Relaxed structures from a DFT study of Si on N's site next to Si on N's site in Si3N4 (P63/m); on the N site with 3 Si at a mean 1.73 Å and the N site with 3 Si at a mean 1.73 Å

They can include metastable forms, forms that only their symmetry keeps from distorting, and reference structures, such as a clean host or a free molecule. Many lattices were held, and may come from another functional. Learned potentials proposed many of the starting structures, and made any amorphous part.

A supercell with the defect (94 N and 74 Si atoms, charge -1, net moment 1 μB), relaxed in HSE06:
168
Lattice="0 -13.173 0 11.4082 -6.5865 0 -3.8027 6.5865 11.6245" pbc="T T T"
Si 3.918 -2.199 0.406
Si 5.915 -14.558 0.659
Si 10.067 -14.325 0.75
N 5.32 -12.85 0.722
N 8.951 -11.236 0.732
Si -0.237 -10.475 0.748
Si 7.39 -10.49 0.741
N 0.014 -8.783 0.74
N 4.818 -8.722 0.733
Si 1.59 -8.133 0.747
Si 9.184 -8.109 0.74
Si 6.252 -7.754 0.744
N 9.038 -6.385 0.73
N 5.205 -4.898 0.731
Si 3.587 -4.323 0.703
N 0.867 -2.154 0.719
Si 2.132 -0.967 0.698
N 8.787 -15.461 0.779
N 1.396 -11.032 0.768
N 7.614 -8.792 0.77
N 1.25 -6.442 0.765
N 10.409 -17.608 2.206
Si 7.88 -15.867 2.187
N 9.983 -13.387 2.209
N 2.215 -13.283 2.199
Si 5.185 -11.976 2.179
Si 9.789 -11.671 2.186
Si 2.191 -11.559 2.205
N 6.584 -10.952 2.207
N 3.8 -10.943 2.189
Si 4.021 -9.234 2.188
N 9.999 -8.57 2.203
N 2.443 -8.521 2.204
N 6.265 -6.835 2.217
Si 1.303 -5.492 2.204
Si 9 -5.44 2.185
Si 6.057 -5.125 2.193
N 2.779 -4.606 2.204
N -0.032 -4.403 2.188
N 7.618 -4.406 2.194
Si 0.165 -2.692 2.188
N 6.473 -14.9 2.287
N 3.817 -2.187 3.485
Si 5.429 -14.641 3.604
N 5.149 -12.931 3.632
N 8.971 -11.216 3.638
N 4.823 -8.753 3.642
N 9.025 -6.38 3.639
N 5.193 -4.612 3.613
Si 3.594 -3.927 3.578
N 1.029 -2.197 3.613
Si 2.411 -1.135 3.581
N 8.707 -15.427 3.673
Si 10.034 -14.334 3.665
N 1.382 -11.124 3.671
Si -0.225 -10.488 3.665
Si 7.397 -10.497 3.652
N 0.006 -8.781 3.672
N 7.614 -8.79 3.692
Si 1.591 -8.114 3.66
Si 9.191 -8.102 3.65
Si 6.238 -7.759 3.661
N 1.333 -6.408 3.667
N 2.784 -4.408 5.045
N 2.387 -0.198 5.049
Si 5.166 -12.006 5.085
Si 2.208 -11.639 5.091
N 3.792 -10.966 5.095
N 6.58 -11.008 5.087
Si 4.019 -9.257 5.093
N 2.438 -8.53 5.112
N -1.422 -6.793 5.117
N 6.189 -6.788 5.092
Si 1.37 -5.425 5.079
Si 8.978 -5.429 5.086
Si -1.593 -5.062 5.085
Si 6.013 -5.064 5.077
N -0.003 -4.382 5.074
N 7.6 -4.39 5.089
Si 0.217 -2.67 5.073
Si 7.828 -2.678 5.085
N -1.36 -1.958 5.086
N 6.242 -1.954 5.069
N -1.012 2.167 5.121
N 3.81 -2.193 6.438
N 5.209 -12.969 6.526
N 8.984 -11.126 6.502
Si 7.38 -10.489 6.53
N 4.899 -8.824 6.508
Si 9.192 -8.113 6.528
Si 6.237 -7.741 6.537
N 8.936 -6.407 6.504
N 1.375 -6.346 6.545
N 5.165 -4.624 6.522
Si 3.596 -3.898 6.489
N 1.024 -2.156 6.517
Si 5.391 -1.516 6.503
Si 2.437 -1.16 6.489
N 8.628 -15.376 6.558
N 1.391 -11.198 6.561
Si -0.21 -10.52 6.586
N 7.609 -8.782 6.556
Si 1.622 -8.07 6.575
Si -1.403 -7.726 6.584
N 0.009 -8.775 6.68
N 2.641 -8.392 7.933
N 2.781 -4.344 7.94
N 2.452 -0.243 7.945
Si 5.2 -12.035 7.984
N 3.821 -10.995 7.973
N 6.607 -11.031 7.98
Si 4.116 -9.293 7.983
N 6.152 -6.805 7.992
N -1.588 -6.693 7.968
Si 1.365 -5.328 7.953
Si 5.978 -5.085 7.983
Si -1.621 -4.966 7.969
N 7.569 -4.408 7.98
N -0.022 -4.324 7.954
Si 7.763 -2.696 7.976
Si 0.211 -2.62 7.975
N 6.19 -1.989 7.957
N -1.364 -1.918 7.981
Si -2.499 1.095 7.968
Si 2.257 1.469 7.977
N -1.019 1.978 7.967
Si 7.361 -10.473 9.439
N 4.969 -8.931 9.429
Si 2.02 -7.794 9.429
Si 6.225 -7.761 9.446
N 1.447 -6.174 9.415
N 5.144 -4.645 9.436
N -2.409 -4.442 9.41
Si 3.584 -3.898 9.417
N 3.811 -2.202 9.384
N 1.015 -2.134 9.433
Si -2.227 -1.543 9.435
Si 5.384 -1.528 9.423
Si 2.45 -1.167 9.418
N -2.559 0.146 9.406
N 5.244 0.194 9.436
N 1.427 1.745 9.447
N -2.945 4.435 9.445
N 7.603 -8.781 9.454
Si -1.687 -7.546 9.47
Si -0.213 2.276 9.466
Si 0.095 -8.771 9.782
N 3.04 -7.9 10.777
Si 5.21 -12.03 10.892
N 3.829 -10.988 10.881
N 6.625 -11.035 10.907
N 6.173 -6.812 10.904
N -1.844 -6.584 10.898
Si 1.395 -5.327 10.912
Si 5.963 -5.097 10.895
Si -1.65 -4.896 10.901
N 7.561 -4.421 10.896
N -0.019 -4.332 10.905
N 2.782 -4.305 10.891
Si 7.72 -2.705 10.897
Si 0.217 -2.621 10.896
N 6.15 -2.009 10.895
N -1.365 -1.917 10.899
N 2.51 -0.277 10.891
Si -2.553 1.024 10.896
Si 2.289 1.43 10.906
N -0.997 1.695 10.892
Si 4.082 -9.255 10.962
